First-principles data

amorphous Sb25Ga14Te61
functional: r2SCAN+rVV10
remark: a learned potential made the glass
density: 5.675 g/cm³
Young's modulus: 21.7 GPa
mean coordination: 2.82
mean bond length: 2.801 Å
formation energy: -0.104 eV/atom

InSiSnGaOx glass (In:Si:Sn:Ga = 37:26:20:17)
functional: r2SCAN with HSE06's shift
remark: a learned potential made the glass
calculated Tauc gap: 2.95 eV
refractive index at 633 nm: 1.903

HfMgTiOx glass (Hf:Mg:Ti = 82:10:8)
functional: r2SCAN with HSE06's shift
remark: a learned potential made the glass
calculated Tauc gap: 4.62 eV
refractive index at 633 nm: 2.105

SiAlYOx glass (Si:Al:Y = 61:24:15)
functional: r²SCAN
remark: a learned potential made the glass
static dielectric constant: 6.67

ZrAlOx glass (Zr:Al = 66:34)
functional: r2SCAN with HSE06's shift
remark: a learned potential made the glass
calculated Tauc gap: 5.29 eV
refractive index at 633 nm: 2.063

aluminum lanthanum oxide glass (Al0.77La0.23O1.5)
functional: r2SCAN+rVV10
remark: a learned potential made the glass
density: 4.068 g/cm³
Young's modulus: 117 GPa
mean coordination of the cations: 5.02
mean bond length: 2.029 Å
formation energy: -3.37 eV/atom

Ta–W–Si–N glass (58 at.% Ta, 6 at.% W, 26 at.% Si and 10 at.% N)
functional: r²SCAN
remark: a learned potential made the glass
density: 13.18 g/cm³
mean coordination: 11.3
mean bond length: 2.817 Å
formation energy: -0.339 eV/atom

amorphous Sn60Zn33Al7 oxide
functional: r2SCAN+rVV10
remark: a learned potential made the glass
density: 6.212 g/cm³
Young's modulus: 122 GPa
mean coordination of the cations: 5.34
mean bond length: 2.032 Å
formation energy: -1.81 eV/atom